First-principles data

crystal  space group  system  theory  remark  result
bixbyite In2O3  Ia-3  Li on In's site, charge -1, spin 1/2, on the In site with 6 O at a mean 2.19 Å, about C1 symmetry, nucleus: In with 6 O at 2.09 to 2.28 Å, 2.28 Å from the atom with the most spin  HSE06  this charge is never the stable one; the isotropic part lacks core polarization  smallest-magnitude principal value of the ¹¹⁵In hyperfine tensor -53.7 MHz; indium-115 hyperfine tensor eigenvalue with the second-largest absolute value -55.4 MHz; A(¹¹⁵In) principal value (largest in magnitude) -60.5 MHz
gas-phase dissociative ionization e⁻ + SiH2(thf) → SiH2⁺ + THF + 2 e⁻  -  thf: tetrahydrofuran  CCSD(T)//ωB97X-D3(BJ)  not checked against measurements  thermochemical threshold E$_{th}$(0 K) 10.03 eV
free-standing (010) slab of polar orthorhombic (Pca21) Hf$_{0.5}$Zr$_{0.5}$O$_2$ with 6 cation layers  -  polar axis c, Hf and Zr in alternate planes, at -3% biaxial strain, bare  r2SCAN+rVV10  not checked against measurements  mean QTAIM charge of the cations in cation plane 1 from the surface (top and bottom averaged) 2.59 e; mean QTAIM charge of the cations in cation plane 2 from the surface (top and bottom averaged) 2.65 e; mean QTAIM charge of the cations in cation plane 3 from the surface (top and bottom averaged) 2.66 e
clean Si(001)-2×1, with its top layer of Ge  -  reaction In (second layer) + Ge (top layer) → In (top layer) + Ge (second layer) (direct exchange between the top two layers; the two bonded atoms swap places directly, with no adatom or vacancy to help), 2.36 nm² cell  r2SCAN+rVV10  -  ΔZPE‡ -0.02 eV; ΔE$_{ZPE}$ of the reaction 0.01 eV
cubic GaP  F$\bar{4}$3m, no. 216  slip by 1/6[11$\bar{2}$] on the (111) plane, in the glide set  LDA on r2SCAN geometries  not checked against measurements  unstable stacking energy, atoms relaxed only perpendicular to the fault plane 1479 mJ/m²; generalised stacking fault energy at complete slip, with relaxation restricted to the normal direction 40.5 mJ/m²
Ruddlesden-Popper-type Sr$_3$Hf$_2$O$_7$  -  (001) film at 0% biaxial strain, space group Cmc21, the ideal Ruddlesden-Popper cell's axes a ≤ b, single domain at 0 K and fixed strain  LDA  not checked against measurements  minimum principal static relative permittivity 17.0; second-largest principal static dielectric constant 23.0; highest principal value of the static permittivity tensor 29.7
amorphous Si3N4 with 4.3 NH2 and 4.3 NH per nm²  -  reaction Ru(tmm)(CO)3 → Ru(tmm)(CO)2* + CO (Ru(tmm)(CO)3 = tricarbonyl(trimethylenemethane)ruthenium) at a full inhibitor layer of 1,2,4-triazole (bound by triazole + NH2* → C2H2N3* + NH3; 3.4 per nm²), less one molecule per cell,, 1.16 nm² cell  r2SCAN+rVV10  not checked against measurements; its edge-sharing tetrahedra may be unusually reactive; one patch of a glass that a learned potential made; the slab has a lower form  transition-state energy referenced to the reactants at infinite separation 1.24 eV; activation energy from the adsorbed state 2.05 eV; ΔE$_{TS}$ = E$_{TS}$(with inhibitor) − E$_{TS}$(without inhibitor), best site on each surface 0.32 eV; ΔE$_{rxn}$ (separated reactants → adsorbed products) 0.53 eV; energy of the separated products relative to the separated reactants 0.80 eV
V_O at the 180° (010) domain wall in orthorhombic Pca2_1 Hf$_{0.5}$Zr$_{0.5}$O$_2$  -  with the tetragonal pattern kept and the polar layers in register, cations ordered in planes that alternate along c, charge +1, defect at (0.25, 0.75, 0.25) of the non-polar parent's cell, 3-fold O site, one defect per 53 Å² of wall, wall moving with oxygen staying in its cation tetrahedron  HSE06 on r2SCAN+rVV10 geometries  not checked against measurements  domain-wall motion barrier without the defect, for the same wall area 0.145 eV
CH$_2$C(CH$_2$)NC(CH$_3$)NC(CH$_2$)CH$_2$ adsorbed on Ni-terminated δ-Ni$_2$Si(100) (axes b < a < c)  -  -  RPBE//rev-vdW-DF2  the same calculation in rev-vdW-DF2 missed its lab check  E$_{form}$ (ref. CH$_4$(g), NH$_3$(g), H$_2$(g)) 10.96 eV
zinc-blende AlP  -  interstitial arsenic atom  DD-RSH-CAM  a lower state may be missing; a charge may not be stable; this method missed its lab check  transition level ε(1+/0) measured from the VBM 1.45 eV; transition level ε(1+/0) measured down from the CBM 1.04 eV; transition level ε(0/1-) measured from the VBM 1.53 eV; transition level ε(0/1-) measured down from the CBM 0.96 eV
Rh(111) with adsorbed H$_2$S and no other surface species or termination layer  -  coverage 1.01 per nm², intact  r2SCAN+rVV10  this method missed its lab check; at best metastable, as a reacted form is lower in r2SCAN+rVV10  adsorption energy E$_{ads}$ (negative = exothermic) -1.20 eV
isolated slab with 8 metal-atom layers built from bulk P21/c HfO$_2$ in the (011) orientation  -  bare  r2SCAN+rVV10  not checked against measurements  surface formation energy (mean of both faces) 1.98 J m-2; total energy relative to the bulk m-phase (P21/c) 576.9 meV per cation; magnitude of the vacuum-level offset between the two faces 0.00 eV
cubic TiN  Fm$\bar{3}$m, no. 225  [11$\bar{2}$]-oriented open step on the nitrogen-terminated (111) face, unreconstructed, one layer high, from the vicinal (153) surface with terraces 4.5 Å wide, second lowest-energy edge termination in PBEsol at midway chemical potentials, whose least coordinated atom is N with 2 neighbours, stoichiometric, for the Ti atom with 5 neighbours within 2.53 Å  PBEsol  -  displacement u$_⊥$ from the bulk lattice site (normal to the vicinal plane, positive outwards) 0.10 Å; average bond length change relative to bulk -2.4 %; occupied d-band center relative to the Fermi level -3.19 eV
low-density amorphous InGaZnO$_4$ (4.75 g/cm³)  -  O atom (neighbours Ga at 1.84 Å (which has 3 O), In at 2.12 Å (5 O), In at 2.13 Å (6 O); 2.94 Å from the defect) at an O vacancy (charge 0; the missing O was bonded to 2 Ga and 1 Zn; nearest metals Zn at 1.3 Å, Ga at 1.6 Å, Ga at 1.7 Å, Ga at 3.5 Å and In at 3.8 Å)  r2SCAN ΔSCF  not checked against measurements; a learned potential made the glass  oxygen 1s core-level binding energy minus its mean value in the film without defects -0.11 eV
[Ru(HO$_2$)(H$_2$O)$_5$]²⁺ + HO$_2$⁻ = [Ru(HO$_2$)$_2$(H$_2$O)$_4$]⁺ + H$_2$O (aqueous)  -  ligand, in any protonation state: peroxide  PBE0-D3(BJ)/SMD//B3LYP-D4 with no outer waters  the same calculation in ωB97M-V/SMD missed its lab check; the method's mean absolute error on like measurements is 8.8 log units  log K for binding at 25 °C 23.4
CH$_3$CH(CH$_3$)CH(CH$_3$)CH$_3$* on Ru(0001)  -  -  optB88-vdW//rev-vdW-DF2  the same calculation in rev-vdW-DF2 missed its lab check on binding energies  free energy of adsorption with harmonic vibrational contributions at 200 °C and 10 Pa 0.32 eV; free energy of adsorption with harmonic vibrational contributions at 300 °C and 10 Pa 0.56 eV; free energy of adsorption with harmonic vibrational contributions at 400 °C and 10 Pa 0.80 eV
bare InP(110)  -  C atom (bonded to 3 H and C) of intact adsorbed EtSH, coverage 0.68 per nm²  r2SCAN on r2SCAN+rVV10 geometries  -  ground-state q$_{Bader}$(C) 0.01 e; Bader charge of C with the core hole (hole charge included) -1.12 e; Bader electron gain ΔN of the adsorbate in response to core ionization (overestimates the transferred charge) 0.16
clean Ge(100)-p(2×2) with buckled dimers  -  C atom (bonded to 3 H and C) of intact adsorbed EtSH, coverage 0.78 per nm²  PBEsol ΔSCF on r2SCAN+rVV10 geometries  not checked against measurements  C 1s core-electron binding energy shift (ΔCEBE) from C bonded to 3 H and C in an isolated EtSH molecule -0.75 eV
fluorinated α-Al2O3(0001), with 15.3 F per nm²  -  reaction Al(dmae)2* + F* → Al vacancy + AlF(dmae)2(g) (dmae = 2-dimethylaminoethoxide) at a top Al atom (originally bonded to 3 O and 3 F), 1.37 nm² cell  rev-vdW-DF2//r2SCAN+rVV10  not checked against measurements; a state may be metastable  energy change on desorption of the etch product 2.53 eV
oxygen vacancy in amorphous In–Ga–Zn–O (In:Ga:Zn = 2:1:1)  -  mean over sites  HISS + transition-state theory with r2SCAN prefactors  a learned potential made the glass; not checked against measurements  lg(k/s⁻¹) of lowest-barrier vacancy hopping at 100 °C in charge state +2 3.7; lg(k/s⁻¹) of lowest-barrier vacancy hopping at 250 °C in charge state +2 6.1; lg(k/s⁻¹) of lowest-barrier vacancy hopping at 400 °C in charge state +2 7.6
the intermediate in the aqueous oxidation of the Si-H bond of Si(SiH3)(CH3)(OH)-H (a cluster model of silicon with carbon) by H2O2  -  3 further explicit waters, etchant at 1 mol/L, multistep oxidation; at this point: adduct  ωB97M-V/SMD//B3LYP-D4  -  Si-H Wiberg bond order (bond to the leaving group) 0.87; IAO net charge q(Si) of the central atom 1.07 e; IAO atomic charge on the departing H atom -0.21 e
cubic NbC  Fm$\bar{3}$m, no. 225  diffusion of interstitial aluminum  optB86b-vdW on r2SCAN geometries  not checked against measurements  migration barrier in all three dimensions 2.43 eV; highest saddle-point energy along the Al diffusion path relative to bulk Al 9.24 eV
cubic AuAl$_2$  Fm$\bar{3}$m, no. 225  interstitial hydrogen atom, most stable site, H next to 1 Au and 2 Al  r²SCAN  -  ħω_min of the three H normal modes (frozen host) 50 meV; H vibrational energy ħω (middle of three modes, frozen host lattice) 155 meV; energy of the highest of the three local vibrational modes of H in a frozen host lattice 155 meV
wurtzite AlN with Mg on 25% of the cation sites and Ta on 12.5% of the cation sites  -  stress-free, one quasi-random Al30Mg12Ta6N48 cell  r2SCAN+rVV10  -  CN_eff(N) 3.8; mean bond length of nitrogen atoms 1.932 Å
the gas-phase dissociation AsH2(OiPr) → AsH(OiPr) + H  -  -  ωB97M-V//ωB97X-D3(BJ)  not checked against measurements  BDE at 0 K 2.90 eV
Ag4 cluster on Cu(111)  -  lowest form found, unreacted with the surface  r2SCAN+rVV10  this method missed its lab check  cluster binding energy per atom vs. separated adatoms on the surface (positive = bound) 0.14 eV; reaction energy for cluster(N) → cluster(N−1) + isolated adatom, all adsorbed 0.28 eV; energy per metal atom referenced to the bulk phase of the metal 0.30 eV; E$_{bind}$ per atom, free-atom reference (positive = stable) 2.87 eV; fragmentation energy into adsorbed clusters of 2 and 2 atoms 0.35 eV
HCOOH on the (101) surface of α-cristobalite SiO$_2$ carrying 4.9 Si–CH$_3$ groups per nm²  -  coverage 0.61 per nm², intact  r2SCAN+rVV10  -  minimum H···O distance of the O–H···O hydrogen bonds donated by the adsorbate 1.79 Å; maximum adsorption-induced O–H bond length change 0.018 Å; maximum adsorption-induced C–O bond length change -0.012 Å; maximum adsorption-induced C–H bond length change 0.002 Å
the gas-phase dissociation RuMeF2⁺ → RuF2⁺ + CH3  -  -  ωB97M-V//ωB97X-D3(BJ)  not checked against measurements; a ground state's spin is unsure  dissociation energy at 0 K 2.51 eV
aqueous-phase scission of the silicon–oxygen bond in SiF$_3$-OSi(OH)$_2$F (a molecular model for SiO$_2$) by HF  -  3 further explicit waters, etchant at 1 mol/L, associative path  LC-ωPBE-D3(BJ)/SMD//B3LYP-D4  this method missed its lab check  Gibbs free energy of the fourth transition state (Si-O bond cleavage) relative to the separated reactants at 25 °C 15.2 kJ/mol; relative Gibbs energy of the post-reaction complex (25 °C, separated reactants as zero) 8.3 kJ/mol
gas-phase dissociative electron attachment e⁻ + InMe2(CF3) → InMe(CF3)⁻ + CH3  -  -  CCSD(T)//ωB97X-D3(BJ)  not checked against measurements  thermochemical threshold E$_{th}$(0 K) 0.57 eV
the gas-phase reaction WO2I2 + SiH4 → WO2HI + SiH3I  -  -  transition-state theory on ωB97M(2)//PBE0-D3(BJ)  not checked against measurements  log10 of the reaction frequency per molecule (s⁻¹) in 100 Pa of co-reactant at 200 °C -10.1; log10 of the reaction frequency per molecule (s⁻¹) in 100 Pa of co-reactant at 300 °C -7.8; log10 of the reaction frequency per molecule (s⁻¹) in 100 Pa of co-reactant at 400 °C -6.2
the gas-phase dissociative electron attachment e⁻ + MeCN → CN⁻ + CH3  -  parent molecule: acetonitrile  B2GP-PLYP-D3(BJ)//ωB97X-D3(BJ)  not checked against measurements  thermochemical threshold E$_{th}$(0 K) 1.38 eV